Computed values

DFT (PBE) run on NbAl12 [Im-3], (001) surface, 11.4 Å film finished: density of states within about 0.2 eV of the Fermi energy = 0.430 states/eV per atom
PBE0 run on K8SnPbI12 [P2/m] (remark: doubtful: it includes the strain energy of another functional's geometry) finished: excess enthalpy over a mechanical mixture of Pbam K4PbI6 and Pbam K4SnI6 = -0.092 meV/atom
vdW-DF run on SrMnCoAs2 [I-4m2], point defect Fe_Mn, 1 out of 5 (remark: doubtful: it includes the strain energy of another functional's geometry) finished: energy of substitution = -0.03 eV
DFT (PBE) run on delta-NbN (remark: doubtful) finished: density of states within about 0.4 eV of the Fermi energy = 0.528 states/eV per atom
hybrid DFT (HSE06) run on ZnTe [P6422], (11-20) facet, 7.8-Å-thick slab finished: electron affinity (EA) = 3.42 eV [experiment: ZnTe (F-43m): electron affinity = 3.5 eV (300 K)]
DFT (r2SCAN) run on MgCd2Zn3O6, (10-10) film, about 10 Å thick ({11-20} on the underlying hexagonal axes), with Ge for the outermost Cd finished: electron affinity (EA) = 4.27 eV
DFT (PBEsol) run on B2NP [R3m], (11-20) facet, 8.7-Å-thick slab finished: electron affinity (EA) = 4.70 eV
MACE-MPA-0 (machine-learned potential) run on SnSiO4 [P21], (100) surface, 9.3 Å film finished: surface energy γ = 0.33 J m⁻²
DFT (PBE) run on WMoCuAl5 [P4/mmm], neutral point defect Mo_Cu, 32 atoms/cell finished: average outward displacement of the defect's nearest neighbors = 0.022 Å, displacement d_max of the most displaced host atom = 0.061 Å
PET-OMAD-S (machine-learned potential) run on AuCu2Sn [Cmcm], (110) facet, 10.0-Å-thick slab finished: surface energy γ = 0.67 J m⁻²
PET-OMat-S (machine-learned potential) run on Cd2Zn3S4Te [R3m] (remark: without LO-TO splitting) finished: top zone-centre optical mode = 317 cm⁻¹
DFT-LDA run on wurtzite InAs [P63mc], (11-20) surface, 8.6 Å film finished: surface energy γ = 0.59 J m⁻² [experiment: InAs (F-43m): surface energy = 0.43 J/m² (single crystal, (110) face, indentation)]